Relaxed structures from a DFT study of the etch step *Al + *OH + HF(g) + H2O(g) → *Al-F + H2O(g) + H2O(g) (HF turning OH into H2O, with H2O as the proton's relay) on AlN(10-10), with one OH on each top Al and one H on each top N

They can include metastable forms, forms that only their symmetry keeps from distorting, and reference structures, such as a clean host or a free molecule. Many lattices were held, and may come from another functional. Learned potentials proposed many of the starting structures, and made any amorphous part.

A slab (48 Al, 1 F, 27 H, 48 N and 13 O atoms), relaxed in r2SCAN+rVV10 with the first 66 atoms held:
137
Lattice="10.556 0 0 -4.6852 8.7729 0 0 0 27.5" pbc="T T F"
H 3.759 1.331 6
H 6.495 2.793 6.001
H -1.322 4.256 6
H 1.415 5.717 6.001
H 4.154 7.18 6
H -3.665 8.642 6.001
O 1.744 0.235 6.521
O 4.482 1.697 6.521
O 7.219 3.159 6.521
O -0.599 4.622 6.521
O 2.139 6.083 6.521
O 4.877 7.546 6.521
H 8.129 1.276 7.295
H 0.311 2.738 7.295
H 3.049 4.2 7.295
H 5.787 5.662 7.295
H -2.032 7.125 7.295
H 0.706 8.587 7.295
Al 1.382 0.71 8.15
N 8.305 0.917 8.241
Al 4.12 2.172 8.15
N 0.487 2.38 8.241
Al 6.857 3.634 8.15
N 3.225 3.842 8.241
Al -0.961 5.096 8.15
N 5.963 5.304 8.241
Al 1.777 6.558 8.15
N -1.856 6.766 8.241
Al 4.515 8.021 8.15
N 0.882 8.228 8.241
Al 6.636 0.75 9.088
N 3.014 0.944 9.072
Al -1.182 2.212 9.088
N 5.751 2.406 9.072
Al 1.556 3.675 9.088
N 8.489 3.868 9.072
Al 4.293 5.137 9.088
N 0.671 5.33 9.072
Al -3.525 6.599 9.088
N 3.409 6.792 9.072
Al -0.787 8.061 9.088
N -4.409 8.254 9.072
Al 0 -0.001 10.861
N 6.924 0.212 10.868
Al 2.738 1.462 10.861
N -0.894 1.675 10.868
Al 5.475 2.924 10.861
N 1.844 3.137 10.868
Al -2.343 4.386 10.861
N 4.582 4.599 10.868
Al 0.395 5.848 10.861
N -3.237 6.061 10.868
Al 3.133 7.31 10.861
N -0.499 7.523 10.868
Al 5.278 0.001 11.768
N 1.645 0.212 11.762
Al 8.015 1.463 11.768
N 4.383 1.675 11.762
Al 0.197 2.925 11.768
N 7.121 3.137 11.762
Al 2.935 4.387 11.768
N -0.697 4.599 11.762
Al 5.673 5.849 11.768
N 2.041 6.061 11.762
Al -2.145 7.311 11.768
N 4.778 7.523 11.762
Al 1.371 0.728 13.549
Al 6.844 3.66 13.548
Al -0.974 5.122 13.548
Al 1.759 6.583 13.548
Al 4.497 8.045 13.549
N 8.282 0.943 13.565
Al 4.108 2.189 13.551
N 0.478 2.404 13.552
N 3.214 3.866 13.553
N 5.953 5.336 13.556
N -1.863 6.794 13.558
N 0.865 8.252 13.561
Al -1.172 2.2 14.439
N 5.756 2.405 14.443
Al 1.57 3.651 14.45
N -2.065 3.874 14.448
Al 4.301 5.126 14.443
N 0.678 5.323 14.447
N 6.145 8.254 14.439
Al 6.63 0.723 14.479
N 3.017 0.936 14.451
Al -3.505 6.586 14.468
N 3.4 6.8 14.454
Al -0.772 8.031 14.481
Al 10.548 0.007 16.213
Al 2.73 1.47 16.224
N -0.887 1.671 16.219
Al 5.47 2.962 16.208
N 1.845 3.128 16.24
Al -2.354 4.448 16.221
N 4.576 4.607 16.218
Al 0.387 5.863 16.22
Al 3.1 7.343 16.231
N 6.879 0.215 16.292
N -3.228 6.097 16.254
N -0.482 7.502 16.264
N 1.638 0.193 17.08
Al 8.03 1.473 17.094
N 4.401 1.7 17.069
Al 0.206 2.897 17.138
N 7.142 3.134 17.056
Al 2.956 4.353 17.143
N -0.672 4.562 17.062
Al 5.68 5.829 17.141
N 2.056 6.026 17.084
N 4.779 7.502 17.064
Al -2.091 7.325 17.316
Al 0.504 8.765 17.312
H 1.445 0.589 18.008
H 4.149 2.088 17.988
H 6.936 3.467 18.006
H -0.907 4.883 18.01
H 4.621 7.828 18.022
H 1.915 6.304 18.059
F -0.896 8.409 18.568
O 8.335 0.992 18.762
O 0.37 2.349 18.793
O 3.164 3.829 18.796
O 5.732 5.225 18.778
O -2.291 6.331 18.786
O 1.487 8.557 18.93
H 7.093 0.214 19.045
H 9.103 1.369 19.216
H 3.934 4.249 19.213
H 6.54 5.548 19.211
H 1.069 2.77 19.307
H -1.845 6.687 19.559
H 0.966 8.735 19.756
H 3.849 0.344 20.248
O 4.516 0.41 20.953
H 4.485 1.32 21.262

A slab (48 Al, 1 F, 27 H, 48 N and 13 O atoms), relaxed in r2SCAN+rVV10 with the first 66 atoms held:
137
Lattice="10.556 0 0 -4.6852 8.7729 0 0 0 27.5" pbc="T T F"
H 3.759 1.331 6
H 6.495 2.793 6.001
H -1.322 4.256 6
H 1.415 5.717 6.001
H 4.154 7.18 6
H -3.665 8.642 6.001
O 1.744 0.235 6.521
O 4.482 1.697 6.521
O 7.219 3.159 6.521
O -0.599 4.622 6.521
O 2.139 6.083 6.521
O 4.877 7.546 6.521
H 8.129 1.276 7.295
H 0.311 2.738 7.295
H 3.049 4.2 7.295
H 5.787 5.662 7.295
H -2.032 7.125 7.295
H 0.706 8.587 7.295
Al 1.382 0.71 8.15
N 8.305 0.917 8.241
Al 4.12 2.172 8.15
N 0.487 2.38 8.241
Al 6.857 3.634 8.15
N 3.225 3.842 8.241
Al -0.961 5.096 8.15
N 5.963 5.304 8.241
Al 1.777 6.558 8.15
N -1.856 6.766 8.241
Al 4.515 8.021 8.15
N 0.882 8.228 8.241
Al 6.636 0.75 9.088
N 3.014 0.944 9.072
Al -1.182 2.212 9.088
N 5.751 2.406 9.072
Al 1.556 3.675 9.088
N 8.489 3.868 9.072
Al 4.293 5.137 9.088
N 0.671 5.33 9.072
Al -3.525 6.599 9.088
N 3.409 6.792 9.072
Al -0.787 8.061 9.088
N -4.409 8.254 9.072
Al 0 -0.001 10.861
N 6.924 0.212 10.868
Al 2.738 1.462 10.861
N -0.894 1.675 10.868
Al 5.475 2.924 10.861
N 1.844 3.137 10.868
Al -2.343 4.386 10.861
N 4.582 4.599 10.868
Al 0.395 5.848 10.861
N -3.237 6.061 10.868
Al 3.133 7.31 10.861
N -0.499 7.523 10.868
Al 5.278 0.001 11.768
N 1.645 0.212 11.762
Al 8.015 1.463 11.768
N 4.383 1.675 11.762
Al 0.197 2.925 11.768
N 7.121 3.137 11.762
Al 2.935 4.387 11.768
N -0.697 4.599 11.762
Al 5.673 5.849 11.768
N 2.041 6.061 11.762
Al -2.145 7.311 11.768
N 4.778 7.523 11.762
Al 1.366 0.732 13.548
Al 4.104 2.192 13.549
Al 6.847 3.658 13.544
N 5.95 5.33 13.549
N 8.294 0.942 13.552
N 0.48 2.41 13.56
N 3.207 3.866 13.561
Al -0.97 5.119 13.555
Al 1.761 6.579 13.554
N -1.862 6.794 13.559
Al 4.5 8.042 13.551
N 0.867 8.252 13.559
N 3.01 0.94 14.446
N 5.759 2.404 14.431
N -2.063 3.867 14.444
Al 4.302 5.121 14.446
Al -3.514 6.581 14.445
N 6.147 8.254 14.447
Al 6.65 0.728 14.451
Al -1.171 2.194 14.451
Al 1.566 3.656 14.477
N 0.674 5.333 14.47
N 3.406 6.792 14.452
Al -0.774 8.04 14.47
Al -0.012 0.026 16.227
N 6.927 0.203 16.235
Al 2.71 1.482 16.218
N 9.658 1.677 16.23
Al 5.469 2.959 16.196
Al -2.353 4.403 16.222
N 4.583 4.609 16.222
N 7.321 6.055 16.219
Al 3.126 7.322 16.236
N 1.836 3.14 16.284
Al 0.39 5.865 16.256
N -0.489 7.526 16.276
N 4.388 1.667 17.007
N 1.658 0.186 17.066
N 7.131 3.106 17.061
N -0.696 4.583 17.083
Al 5.691 5.83 17.142
N 2.065 6.028 17.118
N 4.799 7.498 17.073
Al 5.293 0.016 17.159
Al 8.027 1.438 17.151
Al 0.183 2.903 17.196
Al 2.973 4.35 17.19
Al -2.151 7.279 17.158
H 4.223 2.034 17.949
H 6.93 3.452 18.008
H -0.882 4.892 18.046
H 4.608 7.839 18.024
H 1.522 0.433 18.058
H 1.889 6.349 18.078
O 8.19 0.847 18.779
O 3.426 3.837 18.805
O 5.855 5.239 18.77
O -2.072 6.68 18.781
O 0.166 2.506 18.86
O 0.856 8.577 18.875
H 4.195 4.346 19.128
H 6.438 0.039 19.176
H 8.867 1.289 19.308
H 6.579 5.631 19.277
H 0.747 1.951 19.393
H -2.023 7.297 19.517
H 4.554 0.949 19.798
H 3.785 2.386 19.812
F 1.768 0.492 19.961
H 2.705 0.936 20.147
O 3.88 1.512 20.264

A slab (48 Al, 1 F, 27 H, 48 N and 13 O atoms), relaxed in r2SCAN+rVV10 with the first 66 atoms held:
137
Lattice="10.556 0 0 -4.6852 8.7729 0 0 0 27.5" pbc="T T F"
H 3.759 1.331 6
H 6.495 2.793 6.001
H -1.322 4.256 6
H 1.415 5.717 6.001
H 4.154 7.18 6
H -3.665 8.642 6.001
O 1.744 0.235 6.521
O 4.482 1.697 6.521
O 7.219 3.159 6.521
O -0.599 4.622 6.521
O 2.139 6.083 6.521
O 4.877 7.546 6.521
H 8.129 1.276 7.295
H 0.311 2.738 7.295
H 3.049 4.2 7.295
H 5.787 5.662 7.295
H -2.032 7.125 7.295
H 0.706 8.587 7.295
Al 1.382 0.71 8.15
N 8.305 0.917 8.241
Al 4.12 2.172 8.15
N 0.487 2.38 8.241
Al 6.857 3.634 8.15
N 3.225 3.842 8.241
Al -0.961 5.096 8.15
N 5.963 5.304 8.241
Al 1.777 6.558 8.15
N -1.856 6.766 8.241
Al 4.515 8.021 8.15
N 0.882 8.228 8.241
Al 6.636 0.75 9.088
N 3.014 0.944 9.072
Al -1.182 2.212 9.088
N 5.751 2.406 9.072
Al 1.556 3.675 9.088
N 8.489 3.868 9.072
Al 4.293 5.137 9.088
N 0.671 5.33 9.072
Al -3.525 6.599 9.088
N 3.409 6.792 9.072
Al -0.787 8.061 9.088
N -4.409 8.254 9.072
Al 0 -0.001 10.861
N 6.924 0.212 10.868
Al 2.738 1.462 10.861
N -0.894 1.675 10.868
Al 5.475 2.924 10.861
N 1.844 3.137 10.868
Al -2.343 4.386 10.861
N 4.582 4.599 10.868
Al 0.395 5.848 10.861
N -3.237 6.061 10.868
Al 3.133 7.31 10.861
N -0.499 7.523 10.868
Al 5.278 0.001 11.768
N 1.645 0.212 11.762
Al 8.015 1.463 11.768
N 4.383 1.675 11.762
Al 0.197 2.925 11.768
N 7.121 3.137 11.762
Al 2.935 4.387 11.768
N -0.697 4.599 11.762
Al 5.673 5.849 11.768
N 2.041 6.061 11.762
Al -2.145 7.311 11.768
N 4.778 7.523 11.762
Al 6.843 3.656 13.549
Al 4.503 8.043 13.549
Al 1.371 0.732 13.553
N 8.294 0.943 13.551
Al 4.104 2.192 13.553
N 0.479 2.407 13.557
N 3.209 3.866 13.557
Al -0.974 5.118 13.551
N 5.951 5.33 13.551
Al 1.762 6.579 13.551
N -1.863 6.795 13.56
N 0.866 8.252 13.56
Al 6.648 0.734 14.445
Al -1.169 2.193 14.449
N 5.751 2.405 14.448
N -2.065 3.865 14.443
Al 4.305 5.117 14.448
N 3.411 6.791 14.442
N -4.408 8.255 14.449
N 3.015 0.942 14.459
Al 1.567 3.653 14.467
N 0.672 5.33 14.455
Al -3.515 6.581 14.45
Al -0.775 8.042 14.471
Al -0.007 0.021 16.232
N 6.932 0.216 16.225
Al 2.726 1.477 16.244
N -0.893 1.676 16.232
Al 5.461 2.945 16.229
Al -2.354 4.407 16.22
N 4.581 4.599 16.227
Al 0.385 5.865 16.235
N 7.318 6.058 16.227
Al 3.127 7.331 16.217
N 1.842 3.134 16.261
N -0.494 7.525 16.279
N 1.659 0.178 17.079
Al 8.031 1.447 17.139
N 4.399 1.649 17.085
N 7.136 3.111 17.066
N -0.686 4.573 17.069
N 2.056 6.042 17.066
N 4.793 7.494 17.068
Al 0.199 2.9 17.175
Al 2.953 4.371 17.163
Al 5.683 5.82 17.151
Al -2.152 7.277 17.173
Al 0.623 8.768 17.153
H 1.511 0.5 18.045
H 4.183 1.985 18.035
H 6.936 3.457 18.014
H -0.894 4.907 18.019
H 1.893 6.362 18.027
H 4.603 7.827 18.02
O 8.199 0.873 18.778
O 0.251 2.335 18.805
O 3.199 3.883 18.797
O 5.884 5.254 18.78
O -2.053 6.61 18.769
O 1.06 8.344 18.808
H 1.911 8.75 19.076
H 6.65 5.64 19.229
H 8.939 1.258 19.27
H 3.956 4.259 19.263
H 1.021 2.451 19.371
H -1.64 7.008 19.544
F 2.613 1.034 19.788
H 0.164 8.169 20.028
H 3.179 0.397 20.269
O -0.589 8.078 20.711
H -0.211 8.095 21.594
